First-principles data

compound	symmetry	theory	result
CuAlTeSe	Cc	r2SCAN meta-GGA	electronic part of the relative permittivity (εel) 7.87; ionic part of the relative permittivity 1.82; refractive index 2.81; n_max − n_min 0.013; optical reflectivity at photon energies below Eg 0.225; high-frequency polarizability α∞ 16.2 Å³ per formula unit
Ag2P2O5F2	C2/c	r²SCAN and r²SCAN+rVV10	electronic part of the relative permittivity (εel) 2.82; ionic part of the relative permittivity 3.08; refractive index 1.68; n_max − n_min 0.084; optical reflectivity at photon energies below Eg 0.064; high-frequency polarizability α∞ 12.9 Å³ per formula unit
GeTaF7	P21	HSE06 hybrid DFT	electronic part of the relative permittivity (εel) 2.67; refractive index 1.63; n_max − n_min 0.043; optical reflectivity at photon energies below Eg 0.058; high-frequency polarizability α∞ 10.0 Å³ per formula unit
La2InAlO6	P21/c	r2SCAN meta-GGA	electronic part of the relative permittivity (εel) 4.38; ionic part of the relative permittivity 18.9; refractive index 2.09; n_max − n_min 0.034; optical reflectivity at photon energies below Eg 0.125; high-frequency polarizability α∞ 15.8 Å³ per formula unit
Mo3Se2S4	P-6m2	HSE06 hybrid DFT	electronic part of the relative permittivity (εel) 11.3; refractive index 3.36; n_max − n_min 1.545; optical reflectivity at photon energies below Eg 0.293; high-frequency polarizability α∞ 32.4 Å³ per formula unit
AlSbO4 (aluminum antimonate)	I41md	r2SCAN meta-GGA	electronic part of the relative permittivity (εel) 3.67; ionic part of the relative permittivity 6.77; refractive index 1.91; n_max − n_min 0.058; optical reflectivity at photon energies below Eg 0.099; high-frequency polarizability α∞ 6.89 Å³ per formula unit
half-Heusler ZrNiGe	-	HSE06 hybrid DFT	electronic part of the relative permittivity (εel) 17.7; refractive index 4.21; n_max − n_min 0.000; optical reflectivity at photon energies below Eg 0.380; high-frequency polarizability α∞ 10.2 Å³ per formula unit
KFeMo2O8	C2/c	r²SCAN+U and HSE06	electronic part of the relative permittivity (εel) 3.32; ionic part of the relative permittivity 5.41; refractive index 1.82; n_max − n_min 0.115; optical reflectivity at photon energies below Eg 0.085; high-frequency polarizability α∞ 20.7 Å³ per formula unit
TaSb3O8	Pc	HSE06 hybrid DFT	electronic part of the relative permittivity (εel) 4.75; refractive index 2.18; n_max − n_min 0.122; optical reflectivity at photon energies below Eg 0.138; high-frequency polarizability α∞ 21.2 Å³ per formula unit
BiMnGeO5	C2/c	HSE06 hybrid DFT	electronic part of the relative permittivity (εel) 4.79; refractive index 2.19; n_max − n_min 0.096; optical reflectivity at photon energies below Eg 0.139; high-frequency polarizability α∞ 13.4 Å³ per formula unit
Co3V2O8 (cobalt orthovanadate)	Cmc21	r²SCAN+U and HSE06	electronic part of the relative permittivity (εel) 4.72; ionic part of the relative permittivity 5.58; refractive index 2.17; n_max − n_min 0.038; optical reflectivity at photon energies below Eg 0.136; high-frequency polarizability α∞ 19.0 Å³ per formula unit
ZnIn2GeO6	R3	r2SCAN meta-GGA	electronic part of the relative permittivity (εel) 4.30; ionic part of the relative permittivity 10.5; refractive index 2.07; n_max − n_min 0.054; optical reflectivity at photon energies below Eg 0.122; high-frequency polarizability α∞ 14.0 Å³ per formula unit
Y4OsBr4	C2/c	HSE06 hybrid DFT	electronic part of the relative permittivity (εel) 7.07; refractive index 2.66; n_max − n_min 0.416; optical reflectivity at photon energies below Eg 0.206; high-frequency polarizability α∞ 40.7 Å³ per formula unit
Eu2H3Br	P-3m1	HSE06 hybrid DFT	electronic part of the relative permittivity (εel) 5.02; refractive index 2.24; n_max − n_min 0.169; optical reflectivity at photon energies below Eg 0.147; high-frequency polarizability α∞ 13.8 Å³ per formula unit
Be2TeSe	I-42d	r2SCAN meta-GGA	electronic part of the relative permittivity (εel) 6.32; ionic part of the relative permittivity 1.67; refractive index 2.51; n_max − n_min 0.004; optical reflectivity at photon energies below Eg 0.186; high-frequency polarizability α∞ 12.1 Å³ per formula unit
Na2ThF6	P321	HSE06 hybrid DFT	electronic part of the relative permittivity (εel) 2.21; refractive index 1.49; n_max − n_min 0.042; optical reflectivity at photon energies below Eg 0.038; high-frequency polarizability α∞ 8.07 Å³ per formula unit